First-principles data

crystal & symmetry & functional & result \\
\hline
CaAg3Au & I4mm & DFT-r2SCAN & field gradient Vzz (Ca) 2.30 ×10²¹ V/m²; field gradient's asymmetry (Ca) 0.00; quadrupole coupling size (Ca) 2.27 MHz; highest NQR line (Ca) 0.486 MHz \\
Ti$_{3}$VNi$_{12}$ & P4/mmm & DFT-r2SCAN & field gradient Vzz (V) -1.81 ×10²¹ V/m²; field gradient's asymmetry (V) 0.00; quadrupole coupling size (V) 2.27 MHz; highest NQR line (V) 0.487 MHz \\
Am(SO$_{4}$)$_{2}$·4H$_{2}$O & Fddd & r²SCAN+rVV10 & field gradient Vzz (S) -1.75 ×10²¹ V/m²; field gradient's asymmetry (S) 0.67; quadrupole coupling size (S) 2.93 MHz; highest NQR line (S) 1.57 MHz \\
Na$_{3}$La$_{3}$SnS$_{8}$ & R-3m & r²SCAN+rVV10 & field gradient Vzz (Na) -0.31 ×10²¹ V/m²; field gradient's asymmetry (Na) 0.29; quadrupole coupling size (Na) 0.773 MHz; highest NQR line (Na) 0.392 MHz; field gradient Vzz (La) 9.92 ×10²¹ V/m²; field gradient's asymmetry (La) 0.13 \\
LuCuIn & P-62m & DFT-r2SCAN & field gradient Vzz (Lu) -7.91 ×10²¹ V/m²; field gradient's asymmetry (Lu) 0.66; quadrupole coupling size (Lu) 668 MHz; highest NQR line (Lu) 136 MHz; field gradient Vzz (In) -6.82 ×10²¹ V/m²; field gradient's asymmetry (In) 0.23 \\
La$_{4}$RhPtAu$_{2}$ & P2/m & DFT-r2SCAN & field gradient Vzz (Rh) -2.30 ×10²¹ V/m²; field gradient's asymmetry (Rh) 0.16 \\
TaP$_{2}$O$_{7}$ & P2$_{1}$ & DFT-r2SCAN & field gradient Vzz (Ta) 14.1 ×10²¹ V/m²; field gradient's asymmetry (Ta) 0.58; quadrupole coupling size (Ta) 1079 MHz; highest NQR line (Ta) 223 MHz \\
MgMnInS$_{4}$ & Imma & DFT-r2SCAN & field gradient Vzz (Mg) -0.41 ×10²¹ V/m²; field gradient's asymmetry (Mg) 0.26; quadrupole coupling size (Mg) 1.99 MHz; highest NQR line (Mg) 0.589 MHz; field gradient Vzz (Mn) 1.06 ×10²¹ V/m²; field gradient's asymmetry (Mn) 0.51 \\
Rb$_{2}$ZrI$_{4}$Br$_{2}$ & I4/mmm & r²SCAN+rVV10 & field gradient Vzz (Br) 9.28 ×10²¹ V/m²; field gradient's asymmetry (Br) 0.00; quadrupole coupling size (Br) 69.3 MHz; highest NQR line (Br) 34.6 MHz \\
SmScO$_{3}$ & Pnma & DFT-r2SCAN & field gradient Vzz (Sc) -1.01 ×10²¹ V/m²; field gradient's asymmetry (Sc) 0.81; quadrupole coupling size (Sc) 5.38 MHz; highest NQR line (Sc) 1.07 MHz \\
Tl$_{2}$UO$_{2}$Cl$_{4}$ & C2/m & r²SCAN+rVV10 & field gradient Vzz (Tl) -3.00 ×10²¹ V/m²; field gradient's asymmetry (Tl) 0.34; field gradient Vzz (U) 70.5 ×10²¹ V/m²; field gradient's asymmetry (U) 0.12; field gradient Vzz (O) 0.56 ×10²¹ V/m²; field gradient's asymmetry (O) 0.64 \\
Sr$_{2}$YMoO$_{6}$ & P2$_{1}$/c & r²SCAN+U & field gradient Vzz (Mo) 9.03 ×10²¹ V/m²; field gradient's asymmetry (Mo) 0.24; quadrupole coupling size (Mo) 4.80 MHz; highest NQR line (Mo) 1.43 MHz \\
TiMnCo$_{2}$Rh$_{2}$Al$_{2}$ & P-4m2 & DFT-r2SCAN & field gradient Vzz (Rh) -3.92 ×10²¹ V/m²; field gradient's asymmetry (Rh) 0.67 \\
Sc$_{4}$Ru$_{5}$Ga & P4/mmm & DFT-r2SCAN & field gradient Vzz (Ga) -2.53 ×10²¹ V/m²; field gradient's asymmetry (Ga) 0.00; quadrupole coupling size (Ga) 10.5 MHz; highest NQR line (Ga) 5.23 MHz \\
Mg3Ag7Ga2 & I4/mmm & DFT-r2SCAN & field gradient Vzz (Ga) 1.63 ×10²¹ V/m²; field gradient's asymmetry (Ga) 0.00; quadrupole coupling size (Ga) 6.76 MHz; highest NQR line (Ga) 3.38 MHz \\
EuHf(BO$_{3}$)$_{2}$ & R-3 & DFT-r2SCAN & field gradient Vzz (Eu) -4.11 ×10²¹ V/m²; field gradient's asymmetry (Eu) 0.00; quadrupole coupling size (Eu) 89.7 MHz; highest NQR line (Eu) 26.9 MHz; field gradient Vzz (Hf) -4.03 ×10²¹ V/m²; field gradient's asymmetry (Hf) 0.00 \\
HfZn$_{5}$ & Cmmm & DFT-r2SCAN & field gradient Vzz (Hf) 3.90 ×10²¹ V/m²; field gradient's asymmetry (Hf) 0.06; quadrupole coupling size (Hf) 317 MHz; highest NQR line (Hf) 68.0 MHz \\
K$_{3}$Ra$_{2}$UO$_{6}$ & C2/m & r²SCAN+U & field gradient Vzz (Ra) 42.4 ×10²¹ V/m²; field gradient's asymmetry (Ra) 0.19 \\
Sc$_{12}$MgIn$_{3}$ & P4/mmm & DFT-r2SCAN & field gradient Vzz (Mg) -0.47 ×10²¹ V/m²; field gradient's asymmetry (Mg) 0.00; quadrupole coupling size (Mg) 2.25 MHz; highest NQR line (Mg) 0.676 MHz \\
Sr$_{3}$Ag$_{3}$Sn & C2/m & DFT-r2SCAN & field gradient Vzz (Sn) 6.56 ×10²¹ V/m²; field gradient's asymmetry (Sn) 0.04 \\
Ti$_{4}$CoGa & P4/mcc & DFT-r2SCAN & field gradient Vzz (Ti) 3.30 ×10²¹ V/m²; field gradient's asymmetry (Ti) 0.12; quadrupole coupling size (Ti) 19.7 MHz; highest NQR line (Ti) 4.22 MHz; field gradient Vzz (Co) -2.38 ×10²¹ V/m²; field gradient's asymmetry (Co) 0.00 \\
SrPtAu & Imma & DFT-r2SCAN & field gradient Vzz (Sr) 0.54 ×10²¹ V/m²; field gradient's asymmetry (Sr) 0.36; quadrupole coupling size (Sr) 3.97 MHz; highest NQR line (Sr) 0.655 MHz \\
PuKCs$_{2}$Cl$_{6}$ & P2$_{1}$/c & r²SCAN+U & field gradient Vzz (Cs) -2.33 ×10²¹ V/m²; field gradient's asymmetry (Cs) 0.68; quadrupole coupling size (Cs) 0.193 MHz; highest NQR line (Cs) 0.039 MHz; field gradient Vzz (K) -0.25 ×10²¹ V/m²; field gradient's asymmetry (K) 0.88 \\
NiRhP & P4/nmm & DFT-r2SCAN & field gradient Vzz (Ni) 0.68 ×10²¹ V/m²; field gradient's asymmetry (Ni) 0.00; quadrupole coupling size (Ni) 2.65 MHz; highest NQR line (Ni) 1.32 MHz; field gradient Vzz (Rh) 0.22 ×10²¹ V/m²; field gradient's asymmetry (Rh) 0.00 \\
Pd$_{4}$SbAs & Cmc2$_{1}$ & DFT-r2SCAN & field gradient Vzz (Sb) -7.64 ×10²¹ V/m²; field gradient's asymmetry (Sb) 0.91; quadrupole coupling size (Sb) 100 MHz; highest NQR line (Sb) 26.9 MHz; field gradient Vzz (As) 7.26 ×10²¹ V/m²; field gradient's asymmetry (As) 0.56 \\
CoTaNbO6 & P4_2nm & r²SCAN+U & field gradient Vzz (Co) -9.13 ×10²¹ V/m²; field gradient's asymmetry (Co) 0.19; quadrupole coupling size (Co) 92.7 MHz; highest NQR line (Co) 19.8 MHz; field gradient Vzz (Ta) 7.67 ×10²¹ V/m²; field gradient's asymmetry (Ta) 0.89 \\
CaZn(SO4)2 & P-3 & DFT-r2SCAN & field gradient Vzz (Ca) -2.58 ×10²¹ V/m²; field gradient's asymmetry (Ca) 0.00; quadrupole coupling size (Ca) 2.54 MHz; highest NQR line (Ca) 0.545 MHz; field gradient Vzz (Zn) -1.36 ×10²¹ V/m²; field gradient's asymmetry (Zn) 0.00 \\
Sr$_{7}$Hf(BO$_{3}$)$_{6}$ & R-3 & DFT-r2SCAN & field gradient Vzz (Hf) 10.5 ×10²¹ V/m²; field gradient's asymmetry (Hf) 0.00; quadrupole coupling size (Hf) 856 MHz; highest NQR line (Hf) 183 MHz; field gradient Vzz (B) 2.65 ×10²¹ V/m²; field gradient's asymmetry (B) 0.38 \\
CsH$_{2}$SI & Pmma & r²SCAN+rVV10 & field gradient Vzz (Cs) 6.26 ×10²¹ V/m²; field gradient's asymmetry (Cs) 0.12; quadrupole coupling size (Cs) 0.519 MHz; highest NQR line (Cs) 0.111 MHz; field gradient Vzz (H) 1.86 ×10²¹ V/m²; field gradient's asymmetry (H) 0.14 \\
Nb$_{14}$AlSn & P4/mmm & DFT-r2SCAN & field gradient Vzz (Al) -0.17 ×10²¹ V/m²; field gradient's asymmetry (Al) 0.00; quadrupole coupling size (Al) 0.598 MHz; highest NQR line (Al) 0.179 MHz; field gradient Vzz (Sn) -0.05 ×10²¹ V/m²; field gradient's asymmetry (Sn) 0.00 \\
CsRbSiO$_{3}$ & C2/m & DFT-r2SCAN & field gradient Vzz (Cs) 3.96 ×10²¹ V/m²; field gradient's asymmetry (Cs) 0.02; quadrupole coupling size (Cs) 0.328 MHz; highest NQR line (Cs) 0.070 MHz; field gradient Vzz (Rb) -4.07 ×10²¹ V/m²; field gradient's asymmetry (Rb) 0.61 \\
Sc$_{2}$Ir$_{3}$In & P-3m1 & DFT-r2SCAN & field gradient Vzz (In) 0.74 ×10²¹ V/m²; field gradient's asymmetry (In) 0.00; quadrupole coupling size (In) 13.7 MHz; highest NQR line (In) 2.29 MHz \\